Simulation summary

rev-vdW-DF2 run on Si(OEt)4 adsorbed on bare TiN(111), ending in Ti, coverage 0.68 per nm², reacted: split into SiC6H15O3 (on Ti) and C2H5O (on Ti), 1 Si-O bond opened (remark: the same calculation in r2SCAN+rVV10 missed its lab check; other products may be lower) finished: reaction energy for chemisorption from the gas, with reaction at the surface (negative = exothermic) = -4.42 eV
ωB97M-V//r²SCAN+rVV10 run on CO on NH2/H-terminated GaN(10-10), one NH2 per top Ga and one H per top N, coverage 1.01 per nm², reacted: CH2NO (with NH2 from the surface, on Ga) (remark: not checked against measurements; other products may be lower) finished: reaction energy for chemisorption from the gas, with reaction at the surface (negative = exothermic) = -0.16 eV
r²SCAN+rVV10 run on Zr(NMe2)4 adsorbed on hydroxylated β-Ga2O3(010), with 5.8 terminal OH and 5.8 bridging OH per nm², coverage 0.73 per nm², reacted: ZrC8H26N4 (with H2 from the surface, on O) (remark: not checked against measurements; other products may be lower) finished: reaction energy for chemisorption from the gas, with reaction at the surface (negative = exothermic) = -3.39 eV
r²SCAN+rVV10 run on WF6 on the bare, symmetric-dimer (2×1)-reconstructed diamond(100) surface, coverage 0.99 per nm², reacted: split into WF4 (on C) and 2 × F (on C), 2 W-F bonds opened (remark: this method missed its lab check; other products may be lower) finished: reaction energy for chemisorption from the gas, with reaction at the surface (negative = exothermic) = -2.15 eV
rev-vdW-DF2//r²SCAN+rVV10 run on Si2H6 on the bare (110) surface of rutile TiO2, coverage 0.87 per nm², reacted: split into 2 × SiH3 (on O), 1 Si-Si bond opened (remark: not checked against measurements; electrons probably enter the slab's conduction band, so it's sensitive to the cell and method; depends on the slab's thickness; other products may be lower) finished: reaction energy for chemisorption from the gas, with reaction at the surface (negative = exothermic) = -2.39 eV
RPBE-D3//r²SCAN+rVV10 run on O3 adsorbed on bare zinc-blende ZnS(110), coverage 0.82 per nm², reacted: split into 3 × O (on S and Zn), 2 O-O bonds opened (remark: the same calculation in r2SCAN+rVV10 missed its lab check; other products may be lower) finished: reaction energy for chemisorption from the gas, with reaction at the surface (negative = exothermic) = -5.64 eV
r²SCAN+rVV10 run on SiHMe3 adsorbed on bare Cu2O(111), coverage 0.81 per nm², reacted: split into SiC3H9 (on O) and OH (with O from the surface, unbound), 1 Si-H bond opened (remark: not checked against measurements; other products may be lower) finished: reaction energy for chemisorption from the gas, with reaction at the surface (negative = exothermic) = -2.35 eV
ωB97M-V//r²SCAN+rVV10 run on RuO4 adsorbed on Si(100)-(2×1), with one F on each dimer atom, coverage 0.85 per nm², reacted: split into RuO2 (on Si) and 2 × O (on Si), 2 Ru-O bonds opened (remark: not checked against measurements; other products may be lower) finished: reaction energy for chemisorption from the gas, with reaction at the surface (negative = exothermic) = -9.05 eV
r²SCAN+rVV10 run on SiMe3(NMe2) adsorbed on bare tetragonal SrTiO3(001), TiO2-ended, coverage 0.83 per nm², reacted: split into SiC4H12N (on O and Ti) and CH3 (on Ti), 1 Si-C bond opened (remark: not checked against measurements; the real surface's reconstruction is left out; other products may be lower) finished: reaction energy for chemisorption from the gas, with reaction at the surface (negative = exothermic) = -1.64 eV
vdW-DF2 run on CF2 adsorbed on bare Nb(110), coverage 0.81 per nm², reacted: split into CF (on Nb) and F (on Nb), 1 C-F bond opened (remark: the same calculation in r2SCAN+rVV10 missed its lab check; other products may be lower) finished: reaction energy for chemisorption from the gas, with reaction at the surface (negative = exothermic) = -5.14 eV
ωB97M-V//r²SCAN+rVV10 run on SiMe3Cl adsorbed on hydroxylated α-Al2O3(0001), with 5.1 terminal OH and 5.1 bridging OH per nm², coverage 0.73 per nm², reacted: split into SiC3H9 (on O) and Cl (on Al), 1 Si-Cl bond opened (remark: not checked against measurements; other products may be lower) finished: reaction energy for chemisorption from the gas, with reaction at the surface (negative = exothermic) = -1.57 eV
rev-vdW-DF2//r²SCAN+rVV10 run on bare m-ZrO2(-111) with adsorbed CF3, coverage 0.75 per nm², reacted: split into CF (on O) and 2 × F (on Zr), 2 C-F bonds opened (remark: not checked against measurements; other products may be lower) finished: reaction energy for chemisorption from the gas, with reaction at the surface (negative = exothermic) = -2.78 eV
ωB97M-V//r²SCAN+rVV10 run on SiH3(NMe2) adsorbed on bare β-Si3N4(10-10), coverage 0.76 per nm², reacted: split into SiC2H8N (on N) and H (on Si), 1 Si-H bond opened (remark: not checked against measurements; other products may be lower) finished: reaction energy for chemisorption from the gas, with reaction at the surface (negative = exothermic) = -4.44 eV